Computed values

compound & symmetry & case & functional & result & experimental value \\
\hline
K2ZnSiO4 & Pca21 & - & a calculation of effective masses (r2SCAN on HSE06's structure, without spin-orbit coupling) & m*$_{DOS}$,e 0.45 m0; hole density-of-states effective mass 18.50 m0; direction-averaged hole mass 22.23 m0; minimum energy separation to the next conduction band for states near the CBM 0.60 eV; smallest principal value of the conduction-band effective mass tensor 0.45 m0; electron effective mass in the heaviest direction 0.46 m0 & - \\
LuY$_{7}$Ni$_{4}$F$_{32}$ & #8 & - & r2SCAN+U & ρ 4.79 g cm⁻³; energy relative to the most stable decomposition products 49 meV atom⁻¹ & - \\
B19 MoRh & Pmma & (001) surface & the study of adsorption in BEEF-vdW (on RPBE's structures) & BEEF-vdW error estimate for E$_{ads}$(O) 0.15 eV; BEEF-vdW error estimate for E$_{ads}$(N) 0.28 eV; BEEF-vdW ensemble standard deviation of E$_{ads}$(N) − E$_{ads}$(O) 0.28 eV & - \\
Tl$_{3}$TaSe$_{4}$ (thallium tantalum selenide) & #217 & - & HSE06 hybrid DFT & computed smallest direct gap 2.91 eV & - \\
TeSO$_{4}$ & #9 & Bi-on-Te substitution & the study of a defect in DD-RSH-CAM (with r2SCAN's lattice and size correction) & DD-RSH-CAM acceptor ionisation energy of the defect, measured from the valence band edge 1.48 eV; DD-RSH-CAM depth of the defect's deepest level from the nearer band edge 1.48 eV & - \\
YZr$_{2}$N$_{3}$ & #164 & - & r2SCAN meta-GGA & ρ 6.79 g cm⁻³; energy relative to the most stable decomposition products 9 meV atom⁻¹; atomisation energy per atom 6.94 eV atom⁻¹; electronic density of states at the Fermi level N(E$_{F}$) 0.26 per eV per atom & - \\
LuMoO$_{4}$ & #13 & - & r2SCAN meta-GGA & magnetic moment 0.00 μ_B/atom & - \\
Ba$_{5}$BeIr$_{4}$O$_{18}$ & #1 & - & r2SCAN meta-GGA & ΔE$_{f}$ -1.78 eV atom⁻¹ & - \\
ReO3-type scandium(III) fluoride & - & - & r2SCAN meta-GGA & ρ 2.59 g cm⁻³; atomisation energy per atom 5.92 eV atom⁻¹ & density = 2.5 g/cm³, cohesive energy = 5.86 eV per atom (heats of formation) \\
BaGa2O4 & P21 & (001) surface & the study of adsorption in HSE06 (starting from r2SCAN's structures) & HSE06-calculated fluorine adsorption energy ΔE_F 0.04 eV & - \\
BaGa(01$\bar{1}$8) slab & #166 & - & r2SCAN meta-GGA & work function φ 2.36 eV & - \\
RbBi$_{4}$Cu$_{3}$W$_{8}$O$_{32}$ & #2 & - & r2SCAN meta-GGA & compression modulus 75 GPa & - \\